{"formula": "monoclinic Be2CoBr6", "sg": "C2/c, No. 15", "xc": "r2SCAN+U+rVV10", "separation of the two highest valence bands in the VBM spin channel [eV]": 0.08}
{"formula": "trigonal NaAgOsBr6", "sg": "P-31c, No. 163", "xc": "r2SCAN+rVV10", "separation of the two highest valence bands in the VBM spin channel [eV]": 0.32}
{"formula": "triclinic Nd2GdAuO6", "sg": "P-1, No. 2", "xc": "r²SCAN", "separation of the two highest valence bands in the VBM spin channel [eV]": 0.11}
{"formula": "triclinic MnAl2SeS3", "sg": "P1, No. 1", "xc": "r²SCAN", "separation of the two highest valence bands in the VBM spin channel [eV]": 0.17}
{"formula": "monoclinic BaMn(PO4)F2", "sg": "P21/c, No. 14", "xc": "r2SCAN+U", "separation of the two highest valence bands in the VBM spin channel [eV]": 0.00}
{"formula": "monoclinic C10H12CoN2O8S2", "sg": "C2/c, No. 15", "xc": "r2SCAN+rVV10", "separation of the two highest valence bands in the VBM spin channel [eV]": 0.00, "energy separation between the spin-up and spin-down valence-band maxima [eV]": 0.60}
{"formula": "CuCrSnSe4", "sg": "Imma", "xc": "r²SCAN", "separation of the two highest valence bands in the VBM spin channel [eV]": 0.00}
{"formula": "trigonal Ra3Fe2CmO9", "sg": "P-3m1, No. 164", "xc": "r2SCAN+U", "separation of the two highest valence bands in the VBM spin channel [eV]": 0.00}
{"formula": "tetragonal InTiIrO6", "sg": "P42nm, No. 102", "xc": "r²SCAN", "separation of the two highest valence bands in the VBM spin channel [eV]": 0.04}
{"formula": "triclinic Bi3O2(AsO4)2", "sg": "P-1, No. 2", "xc": "r²SCAN", "separation of the two highest valence bands in the VBM spin channel [eV]": 0.00}
{"formula": "hodgkinsonite (Zn2MnSiO4(OH)2)", "xc": "r2SCAN+U", "separation of the two highest valence bands in the VBM spin channel [eV]": 0.10}
{"formula": "orthorhombic BaYCrO4", "sg": "Pnma, No. 62", "xc": "r2SCAN+U", "separation of the two highest valence bands in the VBM spin channel [eV]": 0.00}